Simulation summary

We ran r²SCAN+rVV10 on the Pb(Ga) defect in Ga2Si2O7 in P2_1/c (site fraction 1/8) and found that its substitution energy is 3.60 eV.

We ran HSE06 on Mo substituting for Mn in Y2MnPt3Si4 in P-4m2 (1 in 4) (remark: doubtful: it includes the strain energy of another functional's geometry) and found that its substitution energy is -7.33 eV.

We ran PBEsol on the Fe(Cu) defect in chalcopyrite copper aluminium ditelluride (site fraction 1/8) and found that its substitution energy is 1.33 eV.

We ran WC on an IrPTe(1 0 0) slab in Pmn2_1 (9.6 Å thick film) and found that its computed band gap is 0.00 eV.

When the S(P) defect in Ba2AuP (barium gold phosphide) in R3m (site fraction 1/7) is calculated with r²SCAN+D3(BJ)-ATM (remark: doubtful), the net spin moment of the cell is 0.242 μB and the largest spin moment on one atom is 0.010 μB.

We ran BLYP+D3 on the (010) surface of Cd3S2Se in Cc (7.3 Å film) and found that its computed smallest direct gap is 1.683 eV.

We ran PET-MAD-S 1.6 (machine-learned potential) on Cd4HgS4Se in Imm2 and found that its shear modulus (Hill average) is 14.38 GPa, its Young's modulus (Hill average) is 39.81 GPa, its Poisson's ratio (Hill average) is 0.384, its longitudinal speed of sound in a polycrystal is 3.749 km/s, its transverse speed of sound in a polycrystal is 1.627 km/s and its elastic Debye temperature is 184.2 K.

We ran PBEsol on intermetallic ScPtAl in Pnma and found that its density of states within about 0.4 eV of the Fermi level is 0.520 states/eV per atom.

We ran HSE06 on In4GaAl3P8 in Cm and found that its computed widest gap near the Fermi level is 2.047 eV and its computed gap between filled and empty levels is 2.047 eV.

When the neutral As(P) defect (site 2 of 3) in InGa6P3As4 in R3m (relative to the pure elements, supercell of 42 atoms) is calculated with r2SCAN, the formation energy is 0.19 eV.

We ran HSE06+D3 on a freestanding sheet of Hf2TiS2Se4 in C2/m (2L) and found that its mean distance to the nearest neighbour is 2.546 Å, its height between the outermost atoms is 9.357 Å and its mean spacing of the layers is 6.237 Å.

When a SrLaAsS(11-20) slab in R3m (6.5 Å thick film) is calculated with N12-SX, the ionization energy is 3.55 eV.

We ran r2SCAN on O substituting for N (next to 3 V and 3 W) in CrV2WN4 in P-6m2 (1 in 16) and found that its density of states within about 0.4 eV of the Fermi level is 0.558 states/eV per atom.

When an intermetallic TaMo(1 1 0) slab in I4/mmm (14.4 Å thick film) is calculated with WC, the density of states within about 0.2 eV of the Fermi level is 0.926 states/eV per atom.

When an intermetallic Ca2LaIr(1 1 0) slab in Pnma (8.9 Å thick film) is calculated with SCAN+rVV10, the density of states within about 0.2 eV of the Fermi level is 0.753 states/eV per atom.

We ran HSEsol on an Ag2TeI4(1 0 1) slab in I4/m (11.0 Å thick film) and found that its ionization energy is 6.17 eV.

We ran HSE06 on an intermetallic Y2Au(0 1 0) slab in Pnma (14.7 Å thick film) and found that its density of states within about 0.2 eV of the Fermi level is 0.812 states/eV per atom.

When a film, in (100) orientation, of PdNiP (palladium nickel phosphide) (~14 Å thick, indexed on the ordered crystal's axes, outermost Ni replaced by Co) is calculated with HSE06, the work function is 5.11 eV.

We ran LC-ωPBE on the neutral Ti(Pt) defect in Ti3Pt2NiSi3 (titanium platinum nickel silicide) in Imm2 (36-atom supercell) and found that its computed widest gap near the Fermi level is 0.885 eV, its computed gap between filled and empty levels is 0.885 eV, its net spin moment of the cell is 4 μB and its largest spin moment on one atom is 1.352 μB.

We ran LDA on an Y2Cu2GeSn(11-20) slab in P3m1 (6.5 Å thick film) and found that its density of states within about 0.2 eV of the Fermi level is 0.632 states/eV per atom.

We ran MACE-MPA-0 (machine-learned potential) on TaV4Pd in Cmmm and found that its formation energy is -0.07 eV per atom.

When CuHfP2 in P4/nmm is calculated with HSE06, the density of states within about 0.4 eV of the Fermi level is 0.226 states/eV per atom.

When V2OH2F2 in C2/c is calculated with r²SCAN+rVV10, the formation energy is -1.82 eV per atom.

We ran r2SCAN on the neutral V(Cl) defect in a sheet of CoAlCl6 (cobalt aluminum chloride) (32-atom supercell) (remark: doubtful: the run may have ended in a false, metastable or unconverged electronic or spin state) and found that its net spin moment of the cell is 13 μB and its largest spin moment on one atom is 2.882 μB.